LDA predicts that Ta4Nb2Mo3W3 (I4/mmm, #139) has a DOS within ~0.4 eV of E_F of 0.730 states/eV per atom. SevenNet-0 (machine-learned potential) gives lithium gallate (R-3m, #166) a formation energy of -1.81 eV atom⁻¹. SCAN+rVV10 predicts that CaAg2S2 (P-3m1, #164) has a theoretical electronic band gap of 1.22 eV. LDA gives InGaSeTe (P3m1, #156) (-0.5% biaxial strain in the (0001) plane) a strain energy of 0.470 meV/atom and an average in-plane normal stress (+ tensile, − compressive) of -0.399 GPa. PBEsol predicts that MgZn5Se2Te4 (P3m1, #156) (remark: doubtful) has a mean electronic dielectric constant ε_∞ of 7.849, a Tr(κ_L)/3 at 300 K of 8.351 W/m-K, a lattice thermal conductivity κ_⊥ (normal to c) at 300 K of 9.422 W/m-K, a c-axis lattice thermal conductivity at 300 K of 6.208 W/m-K, a directionally averaged lattice thermal conductivity at 300 K without isotope scattering of 8.632 W/m-K and a long-wavelength refractive index n_∞ averaged over polarisation directions of 2.802. LDA gives LaScO2Te (I4mm, #107) a formation energy of -3.09 eV atom⁻¹. r2SCAN gives KGe2H3O5 (P1, #1) (remark: doubtful) a CBM effective mass of 0.53 mₑ. r2SCAN gives CaLa2Ga3 (P4/mmm, #123) (+2.4% uniaxial strain along [001]) a min. optical phonon freq. at Γ (imag. as negative) of 57.66 cm⁻¹.